## LiPt2 (space group Fd-3m), point defect Bi_Li, 12.5% Bi
PBE results
remark: doubtful
density of states within about 0.4 eV of the Fermi level: 0.373 states/eV per atom

## GeSb2SeSnTe4 (space group Cm)
PET-OMat-S (machine-learned potential) results
energy of formation: -0.14 eV/atom

## ordered Zr0.5Ti0.5N (space group Pmmn), (100) surface plane, 9.3 Å film
revPBE results
density of states within about 0.2 eV of the Fermi level: 0.437 states/eV per atom

## wurtzite indium arsenide (space group P63mc), (10-10) surface plane, 11.2 Å film
PBE results
ionization energy: 4.80 eV
experiment: InAs (F-43m): ionisation energy = 5.31 eV (photothreshold)

## CoFe2V (space group P4/mmm), (110) surface plane, 8.1 Å film
PBEsol results
remark: doubtful
density of states within about 0.2 eV of the Fermi level: 1.047 states/eV per atom
spin polarisation near the Fermi level: -58.76 %
largest spin moment on one atom: 2.079 μB

## Co2Si3Ti3 (space group Cmcm)
r2SCAN results
density of states within about 0.4 eV of the Fermi level: 0.730 states/eV per atom

## ZnGeAsP (space group I212121)
PBE results
mean distance from As to its 4 nearest neighbours: 2.462 Å

## TiAl3O6 (space group R3)
PBEsol results
energy of formation: -2.98 eV/atom